| Crystal | System | Method | Remark | Result |
|---|---|---|---|---|
| (111) surface of silicon with one F atop every top-layer Si atom | etch step (*Si)3Si• + COF2(g) → (*Si)3SiF + COF(g) (the dangling bond taking F from COF2), 1.15 nm² slab cell | RPBE//r²SCAN+rVV10 | not checked against measurements | E_ads before reaction (negative = bound) 0.09 eV; ΔE_rxn (separated reactants → separated products) -0.36 eV; E(adsorbed products) − E(separated reactants) -0.24 eV; energy change on desorption of the gaseous product -0.12 eV |
| InMe3 adsorbed on α-cristobalite SiO2(101) with 2.4 OSiMe3 and 2.4 OH per nm² | molecular adsorbate, areal density 0.61 nm⁻² | rev-vdW-DF2//r²SCAN+rVV10 | not checked against measurements; distant slab atoms move, so it may depend on the cell's size; one of several forms of this termination | E_slab+ads − E_slab − E_ads,free -0.47 eV |